Calculated properties

With r²SCAN+rVV10, we obtain for a freestanding (001)-oriented monoclinic HfO<sub>2</sub> (P21/c) thin film with a thickness of 6 cation layers (surface peroxide formed by adding 1 O to each face of the 26 Å² cell) (remark: not checked against measurements; rough) an energy of a triplet state above the singlet of 3.3 eV.